Computed values

- MgCoPI in Pmm2: MACE-MPA-0 (machine-learned potential) heat of formation -0.20 eV atom⁻¹
- Fe$_3$Ni in Immm, no. 71: revTPSS heat of formation 0.02 eV atom⁻¹
- CaAgSb in P-6m2, no. 187: r2SCAN heat of formation -0.76 eV atom⁻¹
- Sr$_2$LiAuP$_2$ in Pmm2, no. 25: r2SCAN heat of formation -1.04 eV atom⁻¹
- Au$_2$ZnGeSe$_4$ in Pmn2$_1$, no. 31: PET-OMAD-S (machine-learned potential) heat of formation -0.18 eV atom⁻¹
- Ti$_2$ZrRuN$_4$ in P-6m2, no. 187: SevenNet-l3i5 (machine-learned potential) heat of formation -0.92 eV atom⁻¹
- Li$_2$SiTe$_3$ in P31m, no. 157: WC (remark: doubtful: it includes the strain energy of another functional's geometry) heat of formation -0.39 eV atom⁻¹
- ScCd$_3$AlO$_6$ in R3m, no. 160: LDA (remark: doubtful: it includes the strain energy of another functional's geometry) heat of formation -2.26 eV atom⁻¹
- Mg$_4$Sn$_3$Se$_5$Te$_2$ in R3m, no. 160: SevenNet-l3i5 (machine-learned potential) heat of formation -0.75 eV atom⁻¹
- YPt$_2$Sb in P6$_3$/mmc, no. 194: PBEsol heat of formation -0.96 eV atom⁻¹
- BaSr$_2$Cu$_4$ in Immm, no. 71: PET-OMat-S (machine-learned potential) heat of formation -0.05 eV atom⁻¹
- MoCo$_2$Ni in I4/mmm, no. 139: r2SCAN (remark: doubtful: it includes the strain energy of another functional's geometry) heat of formation 0.13 eV atom⁻¹